Computed values

At the r2SCAN+rVV10 level, restructured a-HfO₂ with F after adsorption of 6.7 HF molecules per nm² (1.20 nm² surface cell) (remark: a rebuilt layer, which a real surface needn't reach; from a provisional projection; one patch of a glass that a learned potential made) shows a mean pre-modification ICOHP of the unbroken back bonds to Hf for a lifted surface O atom that binds 2 added H of -3.97 eV and a mean ICOHP after surface treatment for the intact oxygen–hafnium back bonds of a lifted surface O attached to 2 added H of -3.26 eV.